Simulation summary

## Ti6CSb [R-3]
HSE06 results
N(E) within ~0.2 eV of E_F: 0.354 states/eV per atom

## Nb2Co4Si3 [P-3m1]
r2SCAN results
N(E) within ~0.2 eV of E_F: 0.769 states/eV per atom

## Sc3GeN [Pm-3m], pressure: 12 GPa
r2SCAN results
N(E) within ~0.2 eV of E_F: 0.503 states/eV per atom

## RaIrNiSe6 [P-6m2]
SCAN results
remark: doubtful: the cell's symmetry or starting geometry may have kept it from a lower structure
N(E) within ~0.2 eV of E_F: 0.430 states/eV per atom

## Y4Ag2ZnGa [R-3m]
PBEsol results
N(E) within ~0.2 eV of E_F: 0.925 states/eV per atom
arithmetic mean of the Voigt and Reuss shear moduli: 29.49 GPa
Young's modulus E in the Hill approximation: 77.98 GPa
elastic tensor component C11: 119.0 GPa
elastic tensor component C12: 53.83 GPa
elastic tensor component C13: 47.12 GPa

## Ta2Nb2CN3 [Cm], uniaxial strain ∥ [100]: -3%, transverse dimensions constant
LAK results
N(E) within ~0.2 eV of E_F: 0.296 states/eV per atom

## GdCuAl4Ge2 [R-3m]
r2SCAN results
N(E) within ~0.2 eV of E_F: 0.159 states/eV per atom
spin polarization near E_F: 6.31 %
largest on-site spin moment: 7.108 Bohr magnetons

## SnTe2 [P6_3mc], -3% (0001) biaxial strain
LDA (VWN) results
N(E) within ~0.2 eV of E_F: 0.499 states/eV per atom

## NbCu8 [I4/mmm]
r2SCAN results
N(E) within ~0.2 eV of E_F: 0.638 states/eV per atom

## Sr2Co3Sb4 [P-4m2]
PBEsol+SOC results
N(E) within ~0.2 eV of E_F: 0.759 states/eV per atom
largest on-site spin moment: 0.815 Bohr magnetons
maximum absolute local orbital moment: 0.071 Bohr magnetons

## HfRu6Sn [P4/mmm]
vdW-DF2 results
N(E) within ~0.2 eV of E_F: 1.356 states/eV per atom

## Ta2Cr3Ru [R-3m]
MS0 results
N(E) within ~0.2 eV of E_F: 1.290 states/eV per atom